Computed values

Ni₀.₅Co₁.₅MnSn (Fm3̄m, #225), chemically disordered alloy
functional: r2SCAN
average first-neighbour Co–Mn interatomic distance: 2.59 Å
average first-neighbour Co–Sn interatomic distance: 2.59 Å
average first-neighbour Ni–Mn interatomic distance: 2.61 Å
average first-neighbour Ni–Sn interatomic distance: 2.61 Å

Cu₂Zn₀.₇₅Fe₀.₂₅SiS₄ (Pmn2₁, #31), chemically disordered alloy
functional: r2SCAN
average first-neighbour Zn–S interatomic distance: 2.35 Å
average first-neighbour Fe–S interatomic distance: 2.34 Å

Mo₀.₂₆₇W₀.₇₃₃C (P6̄m2, #187), chemically disordered alloy
functional: r2SCAN
average first-neighbour W–C interatomic distance: 2.20 Å
average first-neighbour Mo–C interatomic distance: 2.20 Å

Ti₅Se₂Te₂ (I4/m, #87), chemically disordered alloy
functional: r2SCAN
average first-neighbour Ti–Se interatomic distance: 2.67 Å
average first-neighbour Ti–Te interatomic distance: 2.82 Å

Pd₀.₅Co₁.₅MnAl (Fm3̄m, #225), chemically disordered alloy
functional: r2SCAN
average first-neighbour Co–Mn interatomic distance: 2.49 Å
average first-neighbour Co–Al interatomic distance: 2.50 Å
average first-neighbour Pd–Mn interatomic distance: 2.59 Å
average first-neighbour Pd–Al interatomic distance: 2.57 Å

Ag₀.₈₇₅Cu₀.₁₂₅GaS₂ (I4̄2d, #122), chemically disordered alloy
functional: r2SCAN
average first-neighbour Cu–S interatomic distance: 2.35 Å
average first-neighbour Ag–S interatomic distance: 2.55 Å

Ir₀.₁₃₃Si₀.₈₆₇C (F4̄3m, #216), chemically disordered alloy
functional: r2SCAN
average first-neighbour Si–C interatomic distance: 1.89 Å
average first-neighbour Ir–C interatomic distance: 2.01 Å

RhIn₀.₇₆₇Al₀.₂₃₃ (Pm3̄m, #221), chemically disordered alloy
functional: r2SCAN
average first-neighbour Rh–Al interatomic distance: 2.67 Å
average first-neighbour Rh–In interatomic distance: 2.76 Å